Task: estimate the LDA on PBEsol geometries result for silicon atoms randomly occupying tungsten lattice sites in hexagonal WC in #187 (2.9 per 100 lattice sites, or 6% of the W sites).
Answer: density of states at the Fermi level 0.24 states/(eV atom)

Q: What does RPBE on rescaled r2SCAN geometries give for an isolated [111] nanowire with a diameter of 1.27 nm, made of cubic Cu in #225 (69 atoms per repeat)?
A: The density of states at the Fermi level is 0.442 states/(eV atom).

Task: estimate the PBEsol + non-self-consistent spin-orbit coupling on rescaled r2SCAN geometries result for an isolated [010] nanowire with a diameter of 0.86 nm, made of orthorhombic PtSi in #62 (14 atoms per repeat, as Pt7Si7) (remark: partly reconstructed from the ideal cut).
Answer: density of states at the Fermi level 0.346 states/(eV atom)

Q: What does r2SCAN on PBEsol geometries give for amorphous TiN (melt-quenched) (remark: one sample is partly crystalline; a learned potential made the glass)?
A: The density of states at the Fermi level is 0.42 states/(eV atom) and the energy above the Fm-3m crystal is 0.426 eV/atom.

Q: What does r²SCAN give for an isolated [10-10] nanowire with a diameter of 0.61 nm, made of hexagonal Ru in #194 (10 atoms per repeat) (remark: magnetic here, unlike the bulk, perhaps spuriously; functionals differ widely on its moments)?
A: The density of states at the Fermi level is 1.13 states/(eV atom).

Q: What does RPBE on rescaled r2SCAN geometries give for a free-standing (001) slab, 1.67 nm thick, of orthorhombic NiSi in #62 (24 atomic layers, both faces Si-terminated and cut 0.59 Å above the next Ni layer) (remark: a slightly lower magnetic state may exist)?
A: The density of states at the Fermi level is 0.373 states/(eV atom).

Task: estimate the r2SCAN on PBEsol geometries result for vacancies created by randomly removing Nb atoms in tetragonal NbAl<sub>3</sub> in #139 (D022 structure, 3.1 per 100 lattice sites, or 12% of the Nb sites).
Answer: density of states at the Fermi level 0.17 states/(eV atom)

Task: estimate the GGA-PBEsol result for vacancies created by randomly removing Si atoms in tetragonal Pt<sub>2</sub>Si in #139 (6.1 per 100 lattice sites, or 18% of the Si sites) (remark: even the perfect host changes shape in PBEsol, so it may not keep this structure).
Answer: density of states at the Fermi level 0.28 states/(eV atom)